First-principles data

tetragonal Pt-Cu compound Pt₂Cu₃ (space group P4₂/m), (001) surface plane, 7.6 Å thick layer by HISS => theoretical band gap 0.00 eV